DFT results

At the B2GP-PLYP-D3(BJ)//ωB97X-D3(BJ) level, gaseous TaCl4 (name: tantalum tetrachloride) (remark: not checked against measurements) shows an IP_vert of 7.47 eV, an adiabatic ionization potential of 7.02 eV and a vertical electron affinity of 1.45 eV. At the r2SCAN level, an O atom (bonded to 1 In, 1 Ga and 1 Zn; 2.85 Å from the defect) at interstitial H (charge -1; as H on metal; nearest metals Zn at 1.8 Å, In at 2.0 Å, Zn at 2.1 Å, Ga at 3.1 Å and Ga at 3.4 Å) in amorphous InGaZnO$_{4}$ cooled from the melt at 3 K/ps (remark: such values missed their lab check; a learned potential made the glass; usually not the lowest form at this charge; includes a lasting rearrangement of the glass) shows an oxygen-17 quadrupolar coupling C_Q of -4.00 MHz and an EFG asymmetry parameter η of 0.70. At the r2SCAN level, the Be$_{\mathrm{Al}}$–B$_{\mathrm{Al}}$ center in wurtzite aluminum nitride [P6$_{3}$mc] (charge -1, C1 symmetry, atom: the defect's Be, with 4 N as neighbours) shows an Einstein frequency along the stiffest axis (all other atoms fixed) of 571 1/cm, a single-atom vibrational frequency along the axis of intermediate stiffness with all other atoms frozen of 543 1/cm and an Einstein wavenumber along the softest principal axis (all other atoms fixed) of 442 1/cm. According to ωB97M(2)//PBE0-D3(BJ), the gas-phase reaction La(NEt2)3 → La(NHEt)(NEt2)2 + C2H4 (remark: not checked against measurements) has a heat of reaction at 298 K (ΔH, negative if exothermic) of 84.6 kJ/mol. According to r2SCAN molecular dynamics, the recoil ejection of Br from the surface of H-passivated Si(111) (one H per top-layer Si) after substitution of Br for H at 0.9 nm⁻² (outermost Br atom with 1 Br-Si bond to the surface, recoil along the outward surface normal, 1.15 nm² cell, 0 K) (remark: not checked against measurements) has an outward kinetic energy of escaped bromine (estimated, 4.775 eV recoil) of 0.20 eV and an outward kinetic energy of escaped bromine (estimated, 5.467 eV recoil) of 1.04 eV. According to r2SCAN+rVV10//rev-vdW-DF2, the PF$_{2}$ adsorbate on the Si termination of hexagonal MoSi$_{2}$(10-11) (remark: the same calculation in rev-vdW-DF2 missed its lab check; the surface itself rearranges) has a formation energy relative to HF(g), PH$_{3}$(g) and H$_{2}$(g) of -2.24 eV. According to optB88-vdW//r2SCAN+rVV10, the reaction pyrrole → NC4H4* + H* (by N-H scission, with the H going to the surface's N) on clean (100) surface of TiN (cell footprint 1.16 nm²) (remark: r2SCAN+rVV10 missed its lab check on barriers) has an activation energy E$_{a}$ referenced to the adsorbed state of 0.65 eV and an apparent barrier (transition state vs. separated reactants) of -0.13 eV. At the LDA on r2SCAN+rVV10 geometries level, the short-circuited Ag(111)/Pca2_1-HfO$_{2}$(001)/Ag(111) heterostructure (8 cation monolayers, single-domain state, abrupt contacts to face-centred cubic Ag strained onto the film, P defined relative to centrosymmetric cubic fluorite) (remark: the same calculation in HSE06 missed its lab check) shows an electron Schottky barrier height with polarization pointing away from the interface of 2.29 eV, an electron Schottky barrier height with polarization pointing toward the interface of 1.90 eV, a φ$_{Bp}$ at the interface where P points from the electrode into the film of 1.99 eV and a depth of the valence-band maximum below the electrode Fermi level (P toward the interface) of 2.39 eV. According to r2SCAN+rVV10, polar orthorhombic (Pca21) HfO2 with Al on 12.5% of the cation sites and compensating vacancies on 3.12% of the O sites, with the dopants filling adjacent cation planes in turn, normal to the polar phase's b axis (stress-free, Hf28Al4O62 cell, single domain, axis 1 the long one and 3 along the polarization as counted from fluorite) (remark: not checked against measurements) has an elastic constant C$_{44}$ of 94 GPa, an elastic constant C$_{55}$ of 78 GPa and an elastic constant C$_{66}$ of 115 GPa. According to r2SCAN, an O atom (bonded to 3 In; to 4 In without the defect; 2.74 Å from the defect) at interstitial H (charge -1; as a hydroxyl; nearest metals In at 2.4 Å, In at 2.5 Å, In at 2.6 Å, In at 2.9 Å and In at 3.1 Å) in amorphous In-Ga-Zn oxide (In:Ga:Zn = 10:1:1) (remark: such values missed their lab check; a learned potential made the glass; it may ionize in a larger cell; metals trap two of the electrons, and in HSE06 such forms are almost never as stable as charge +1) has an oxygen-17 quadrupolar coupling C_Q of -3.06 MHz and an EFG asymmetry parameter η of 0.69. According to RPBE + defect scattering theory, the point defect V$_{\mathrm{Ru}}$ in Ru (ruthenium) [P6$_{3}$/mmc] has an orientationally averaged specific residual resistivity (dilute limit) of 6.94 μΩ cm per at.%. At the r2SCAN ΔSCF on r2SCAN+rVV10 geometries level, an Al atom (bonded to 3 C, and to O of the surface) of intact adsorbed AlEt3 on hydroxylated α-Al$_{2}$O$_{3}$(0001) slab carrying 15.3 bridging OH groups per square nanometer of surface (at a coverage of 0.73/nm²) (remark: its lab check passed, but had no case like this) shows a XPS chemical shift of Al 2p3/2 from the substrate component of -0.89 eV, an initial-state component of the Al 2p3/2 binding energy shift with respect to the substrate line of -0.83 eV and an Al 2p3/2 XPS shift due to final-state effects, measured from the substrate's own peak of -0.06 eV. According to HSE06 ΔSCF on r2SCAN geometries, Al on Si's site next to S on O's site in alpha-quartz SiO2 [P3221] (charge +1, atom: O with 1 Si at 1.73 Å, 1 S at 1.79 Å and 1 Al at 1.87 Å, 1.2 Å from the defect) (remark: such values missed their lab check) has an E$_{B}$(O 1s) − E$_{B}$(O 1s, perfect crystal) of 2.37 eV. At the ωB97M-V//r2SCAN+rVV10 level, the reaction Sr* + 2 F* → Sr vacancy + SrF2(g) at a top Sr atom (originally bonded to 7 F) on SrF$_{2}$ (111) surface (simulation cell with a 1.29 nm² cross-section parallel to the surface) (remark: not checked against measurements) shows an E$_{des}$ of the etch product of 6.88 eV. According to PBE0-D3(BJ) on r2SCAN+rVV10 geometries, the reaction Si-H + H2S → Si-SH + H2 of one molecule with one Si-H bond in hydrogenated amorphous silicon carbonitride (SiCN:H) with 39% H (modelled as Si36N22C28H54) (at one 1.49 Å bond picked as typical, with the attacked Si bonded to H at 1.49, N at 1.73, N at 1.78 and C at 1.95 Å, and the leaving H to 1 Si) (remark: the same calculation in r2SCAN+rVV10 missed its lab check on reaction energies; the glass is a bond-switching model) has an energy of reaction (referenced to the free gas and pristine glass, with the byproduct desorbed to the gas phase, negative when favorable) of -0.15 eV. According to LAK on r2SCAN geometries, the 4H polytype of SiC (P6₃mc) in which boron occupies 1.56% of the carbon sites (7.6×10²⁰ dopants per cm³) (neutral dopant in a periodic supercell, quasi-cubic site with 4 Si neighbors, undoped r2SCAN lattice parameters, 3m site symmetry, without SOC) (remark: not checked against measurements; another form is close in energy, and other methods may prefer it; its carriers are neither clearly free nor bound) has a conduction-band shift ΔE$_{c}$ relative to the undoped crystal, aligned at the host cores of 0.047 eV, a conduction-band-edge spectral weight after doping of 99 %, a fraction of the conduction band edge state on boron of 0.5 % and a CBM exchange splitting ΔE$_{ex}$ (minority − majority) of 0.001 eV.